Task: estimate the DFT-HSE06 result for ErSrF5 (P2_1/c) (remark: 4f levels left out).
Answer: calculated E_gap 9.6 eV

Task: estimate the DFT-r2SCAN result for CuGe2N3 (Cmc21).
Answer: calculated E_gap 0.2 eV

Task: estimate the DFT-r2SCAN result for MoMg7Li8Rb8O16 (P1).
Answer: calculated E_gap 0.9 eV

Q: What does DFT-HSE06 give for HgAg2GeTe2S2 (Pmn2_1)?
A: The calculated E_gap is 1.2 eV.